{"compound": "bare Pt(111) surface", "system": "surface Pt atom (bonded to 9 Pt, and to N of the adsorbate; 0.1 Å above the adsorbate-free surface's top heavy atom; one of 2 alike) beside the adsorbed product of the step Hf(NMe2)4 → Hf(NMe2)3* + NMe2*, coverage = 0.94/nm2", "method": "r²SCAN ΔSCF on r²SCAN+rVV10 geometries", "remark": "its lab check passed, but had no case like this; the program warned about the relaxation's electronic state; the product may have lower forms", "Pt 4f7/2 binding energy (referenced to the Fermi level, calibrated to one measured line) [eV]": 71.42, "Pt 4f7/2 CLS relative to the substrate component [eV]": 0.36, "initial-state contribution to the substrate-referenced platinum 4f7/2 binding-energy shift [eV]": 0.18, "core-hole screening contribution to the Pt 4f7/2 BE shift relative to the substrate signal [eV]": 0.18}